Computed values

We ran DFT-LDA on Mn₂P₂O₇ [P2₁/c] (remark: not the ground state) and found that its shortest distance from Mn to another atom is 2.070 Å.